{"formula": "RuTlKCl6", "sg": "No. 5", "xc": "r2SCAN+rVV10", "mean electron mass [electron masses]": 17.00}
{"formula": "C16H12Cl2N4Zn", "sg": "No. 2", "xc": "r2SCAN+rVV10", "mean electron mass [electron masses]": 3.20}
{"formula": "W3RbCl9", "sg": "No. 147", "xc": "r2SCAN+U", "mean electron mass [electron masses]": 20.00}
{"formula": "Pu2MgCl6", "sg": "No. 12", "xc": "r2SCAN+rVV10", "mean electron mass [electron masses]": 6.20}
{"formula": "(NH4)2Mg(SO4)2·6H2O", "sg": "P21/c", "xc": "r2SCAN+rVV10", "mean electron mass [electron masses]": 0.54}
{"formula": "Co2TeO3F2", "sg": "No. 62", "xc": "r2SCAN+U", "mean electron mass [electron masses]": 4.40}
{"formula": "KMnScS3", "sg": "Cmcm", "xc": "DFT-r2SCAN", "mean electron mass [electron masses]": 1.80}
{"formula": "dirhodium trisulfide", "sg": "No. 148", "xc": "DFT-r2SCAN", "mean electron mass [electron masses]": 0.66}
{"formula": "C12H15ClN2O5", "sg": "No. 2", "xc": "r2SCAN+rVV10", "mean electron mass [electron masses]": 23.00}
{"formula": "Sr2GaVO6", "sg": "Fm-3m", "xc": "DFT-r2SCAN", "mean electron mass [electron masses]": 1.90}
{"formula": "NpLiK2Se4", "sg": "No. 10", "xc": "r2SCAN+rVV10", "mean electron mass [electron masses]": 6.20}
{"formula": "CdKAsF6", "sg": "No. 149", "xc": "DFT-r2SCAN", "mean electron mass [electron masses]": 4.10}
{"formula": "Nb4TiSr3O15", "sg": "No. 7", "xc": "DFT-r2SCAN", "mean electron mass [electron masses]": 1.20}
{"formula": "FeCsAsF6", "sg": "No. 5", "xc": "r2SCAN+U", "mean electron mass [electron masses]": 1.70}
{"formula": "K2PuO4", "sg": "I4/mmm", "xc": "DFT-r2SCAN", "mean electron mass [electron masses]": 3.70}
{"formula": "Co3Eu2O8", "sg": "No. 12", "xc": "r2SCAN+U", "mean electron mass [electron masses]": 43.00}
{"formula": "Ti7LiRb3O16", "sg": "No. 1", "xc": "DFT-r2SCAN", "mean electron mass [electron masses]": 2.60}
{"formula": "C10H18O2", "sg": "P21", "xc": "r2SCAN+rVV10", "mean electron mass [electron masses]": 9.30}
{"formula": "SnAgBaNaSe4", "sg": "No. 82", "xc": "r2SCAN+rVV10", "mean electron mass [electron masses]": 0.28}
{"formula": "NiK3O2", "sg": "No. 136", "xc": "DFT-r2SCAN", "mean electron mass [electron masses]": 6.50}
{"formula": "PdSrP6", "sg": "No. 12", "xc": "DFT-r2SCAN", "mean electron mass [electron masses]": 0.23}
{"formula": "RaDyAgTe3", "sg": "Cmcm", "xc": "r2SCAN+rVV10", "mean electron mass [electron masses]": 0.53}
{"formula": "AgMgVO4", "sg": "I-4", "xc": "DFT-r2SCAN", "mean electron mass [electron masses]": 2.80}
{"formula": "tellurium(IV) oxide", "sg": "No. 5", "xc": "DFT-r2SCAN", "mean electron mass [electron masses]": 0.87}
{"formula": "ordered Hf0.75Ti0.25Se2", "sg": "No. 166", "xc": "r2SCAN+rVV10", "mean electron mass [electron masses]": 0.59}
{"formula": "SnFr2I6", "sg": "No. 225", "xc": "r2SCAN+rVV10", "mean electron mass [electron masses]": 0.24}
{"formula": "CsTlHgCl6", "sg": "P312", "xc": "r2SCAN+rVV10", "mean electron mass [electron masses]": 1.30}
{"formula": "NpBr4F", "sg": "No. 87", "xc": "r2SCAN+rVV10", "mean electron mass [electron masses]": 11.00}
{"formula": "Na3CuF7", "sg": "Cm", "xc": "DFT-r2SCAN", "mean electron mass [electron masses]": 13.00}
{"formula": "KMgCo2Cl8", "sg": "P-1", "xc": "r2SCAN+U+rVV10", "mean electron mass [electron masses]": 15.00}
{"formula": "V2Ba2KF11", "sg": "No. 12", "xc": "r2SCAN+U", "mean electron mass [electron masses]": 25.00}
{"formula": "ScSr3P3", "sg": "No. 14", "xc": "r2SCAN+rVV10", "mean electron mass [electron masses]": 1.90}